Calculated properties

Q: What does DFT-PBEsol give for FeNiGa6 (Pmn21)?
A: The formation energy is -0.27 eV per atom.

Task: estimate the HSE12s result for InNi₂Y(101̄0) surface (P6₃/mmc) (slab thickness = 11.3 Å).
Answer: work function 3.38 eV

Task: estimate the DFT-HSE06 result for Mn₂TaSi(110) surface (Fm3̄m) (slab thickness = 4.1 Å).
Answer: magnetic moment 1.25 μB per atom

Task: estimate the DFT-r2SCAN result for Bi₂SbTe(112̄0) surface (R3̄m) (slab thickness = 6.9 Å).
Answer: work function 4.50 eV

Task: estimate the rVV10 result for a sheet of ZrPt2S6 (C2/m) (2 layers) (remark: doubtful: the cells may differ in a second way, such as a distortion that only some of them made, so their differences needn't come from the stated change).
Answer: ionization energy 6.08 eV

Q: What does DFT (LDA) give for lithium on a lattice site (site 1 of 2) in 4H-Ge (1-in-32 replacement)?
A: The calculated gap between filled and empty levels is 0.000 eV.

Task: estimate the DFT-r2SCAN result for Li4MgZnCd2As4 (I-42m).
Answer: formation energy -0.66 eV per atom

Q: What does rMS-RPBEl give for Al₂IrHf (Cmcm) (remark: doubtful: it includes the strain energy of another functional's geometry)?
A: The formation energy is -0.77 eV per atom.

Q: What does MACE-MPA-0+D3(BJ) (machine-learned potential) give for Zr₃Ba₂O₈(110) surface (C2/m) (slab thickness = 17.2 Å)?
A: The surface energy is 0.94 J/m².

Task: estimate the SCAN result for a silicon-for-selenium substitution (site 1 of 3) in Ag₃PSe₄ (Pmn2₁) (12.5% Si substitution) (remark: doubtful).
Answer: net spin moment of the cell 0.355 μB and largest spin moment on one atom 0.076 μB

Q: What does DFT-r2SCAN give for a neutral tungsten vacancy defect in ordered W₀.₅Mo₀.₅RhCo₂ (Amm2) (32-atom supercell)?
A: The density of states within about 0.4 eV of the Fermi level is 0.808 states/eV per atom, the spin polarisation near the Fermi level is -27.27 %, the net spin moment of the cell is 18.2 μB and the largest spin moment on one atom is 1.646 μB.

Q: What does r²SCAN+D3(BJ) give for a neutral Sr interstitial in SrRuAlO6 (P312) (27-atom cell)?
A: The net spin moment of the cell is 5 μB and the largest spin moment on one atom is 1.010 μB.